First-principles data

When Σ5 (210)[001] symmetric tilt grain boundary of Cu3Au-type Al₃Sc with substitutional S on Sc sites (solute coverage 0.89 atoms/nm²) is calculated with RPBE (remark: not checked against measurements), the segregation energy relative to the equivalent site in bulk Al₃Sc (negative if bound), most stable site is -1.16 eV.